Simulation summary

O diffusion along the Σ9 (114)[1-10] symmetric tilt grain boundary in bcc Mo by r²SCAN (remark: this method missed its lab check) → migration barrier of the interstitial O (along [1-10]) 0.89 eV, migration barrier of the interstitial O (along [22-1]) 2.39 eV
O diffusion along the Σ3 (112)[1-10] symmetric tilt grain boundary in fcc Rh by RPBE (remark: the same calculation in r2SCAN missed its lab check) → migration barrier of the interstitial O (along [1-10]) 0.46 eV, migration barrier of the interstitial O (along [11-1]) 1.26 eV
diffusion of O along the coincidence interface between Rh(111) and Ti-terminated TiN(111), 16:13 surface unit cells, twist angle 13.9°, in-plane strain in TiN of -0.4% and -0.4% by r²SCAN (remark: this method missed its lab check; an idealized interface) → migration barrier of the interstitial O (along [-101]) 1.40 eV, migration barrier of the interstitial O (along [1-21]) 1.40 eV
O diffusion along the coherent interface of Rh(111) with Ru(0001), surface cell ratio 1:1, misorientation 0°, Ru strain ε1 = -0.6%, ε2 = -0.6% by r²SCAN (remark: this method missed its lab check; an idealized interface) → migration barrier of the interstitial O (along [-101]) 1.54 eV, migration barrier of the interstitial O (along [1-21]) 1.54 eV
O diffusion along the coincidence interface of Cu(111) with Ti-terminated TiN(111), matched at 4:3 surface cells, rotated by 30°, TiN strained by -2.4% and -2.4% by PBEsol (remark: the same calculation in r2SCAN missed its lab check; an idealized interface) → migration barrier of the interstitial O (along [-101]) 0.75 eV, migration barrier of the interstitial O (along [1-21]) 0.75 eV
O diffusion along the symmetric tilt grain boundary of hcp Ru with boundary plane (101̄1) and tilt axis [12̄10] by RPBE (remark: the same calculation in r2SCAN missed its lab check) → migration barrier of the interstitial O (along [1-210]) 0.83 eV, migration barrier of the interstitial O (along [10-1-2]) 1.65 eV
O diffusion along the coincidence interface of Mo(110) with Ta-terminated WC-type TaN(0001), 15:14 surface unit cells, twist angle 0.4°, in-plane strain in TaN of 1.4% and -0.7% by r²SCAN (remark: this method missed its lab check; an idealized interface) → migration barrier of the interstitial O (along [-111]) 2.21 eV, migration barrier of the interstitial O (along [1-12]) 1.76 eV
O diffusion along the symmetrical [11̄0] tilt boundary (Σ = 3, (111) boundary plane) in face-centred cubic Cu by PBEsol (remark: the same calculation in r2SCAN missed its lab check) → migration barrier of the interstitial O (along [1-10]) 0.63 eV, migration barrier of the interstitial O (along [11-2]) 0.63 eV
O diffusion along the coincidence interface of Rh(111) with two sheets of graphene, 13:16 interface supercell, layers twisted by 13.9°, graphene lattice strained -1.6% and -1.6% by r2SCAN+rVV10 (remark: the same calculation in r2SCAN missed its lab check; an idealized interface) → migration barrier of the interstitial O (along [-101]) 0.82 eV, migration barrier of the interstitial O (along [1-21]) 0.82 eV